Simulation summary

Calculations on RbGaH4 in F-43m (+1% biaxial strain in the (111) plane, other dimensions held) with HSE06+BSE yield an exciton binding energy (lowest direct state) of 1.303 eV, a photon energy of the first optically allowed exciton resonance of 5.063 eV and a refractive index n at 589 nm with electron-hole interaction of 1.833.
With SOGGA, we obtain for BaInOSr2 in P4/mmm an atomic volume of 28.6 A^3/atom.
With B3LYP, we obtain for PbB2GeO6 in R-3 a computed min. direct gap of 6.265 eV, a Voigt–Reuss–Hill shear modulus of 59.08 GPa, an E_Hill of 153.3 GPa, a c11 of 292.3 GPa, a c12 of 88.68 GPa and a c13 of 79.83 GPa.
With DFT (r2SCAN), we obtain for Cd2HgMgTe4 in Pm (at 6 GPa) an atomic volume of 30.4 A^3/atom.
Calculations on FeCo4Ge3 in P4/mmm with DFT-PBEsol yield a net spin moment of 0.84 Bohr magnetons per atom.
Calculations on Ru3PtNi2 in P3m1 with DFT-PBEsol yield a polycrystalline transverse sound velocity of 3.063 km/s and a Debye temperature from elastic constants of 435.4 K.
With AM05, we obtain for Al3InP2Sb2 in R3m an atomic volume of 26.0 A^3/atom.
With DFT (r2SCAN), we obtain for Ge3Si7 in Imm2 an atomic volume of 20.9 A^3/atom.
Calculations on Al2S5SeZn3 in R3 (-0.5% biaxial strain parallel to (0001)) with DFT (r2SCAN) yield a frequency of the lowest Γ-point optical mode (negative values denote imaginary frequencies) of 78.98 cm⁻¹, an ε_∞ (isotropic average) of 5.087, a mean long-wavelength refractive index of 2.256 and a double refraction (n_e − n_o) of 0.018.
With DFT (r2SCAN), we obtain for OSb2Sr4 in I4mm a frequency of the lowest Γ-point optical mode (negative values denote imaginary frequencies) of 53.16 cm⁻¹, an ε_∞ (isotropic average) of 7.156 and a mean long-wavelength refractive index of 2.675.
With r²SCAN+rVV10, we obtain for Co5Cr in P4/mmm an average DOS within approximately ±0.2 eV of the Fermi level of 0.813 states/eV per atom, a near-E_F spin polarization of -24.06 % and a maximum local spin moment of 1.920 μ_B.
Calculations on BGa3P3Sb in Amm2 with WC yield a computed energy band gap of 0.79 eV.